tetragonal BaCaLa2Co (P4/mmm) by r²SCAN → Ba 5p electron count per atom (filled states) 5.9, occupied Ba 5p band center relative to the Fermi level -14.37 eV, La 5d electron count per atom (filled states) 2.5, occupied La 5d band center relative to the Fermi level -1.25 eV, La 4f electron count per atom (filled states) 0.2, occupied La 4f band center relative to the Fermi level -1.11 eV